Computed values

monoclinic Sr₂SiSe₂S₂ in P2₁/m, No. 11; r²SCAN+rVV10; B/G 1.88; longitudinal speed of sound 4.18 km/s; transverse sound velocity 2.34 km/s; mean sound speed 2.60 km/s; θD 263 K; minimum phonon thermal conductivity 0.57 W/(m·K)
triclinic C₉H₁₃FN₆O₃ in P1̄, No. 2; r²SCAN+rVV10; B/G 2.32; longitudinal speed of sound 4.19 km/s; transverse sound velocity 2.19 km/s; mean sound speed 2.45 km/s; θD 356 K; minimum phonon thermal conductivity 1.1 W/(m·K)
tetragonal Al₃RhLa in I4mm, No. 107; DFT (r2SCAN) (remark: metallic, and in good metals electrons carry most of the heat); B/G 2.41; longitudinal speed of sound 5.18 km/s; transverse sound velocity 2.68 km/s; mean sound speed 3.00 km/s; θD 328 K; minimum phonon thermal conductivity 0.79 W/(m·K)
monoclinic AgNa₂F₆ in P2₁/c, No. 14; DFT (r2SCAN); B/G 1.63; longitudinal speed of sound 3.23 km/s; transverse sound velocity 1.88 km/s; mean sound speed 2.08 km/s; θD 257 K; minimum phonon thermal conductivity 0.67 W/(m·K)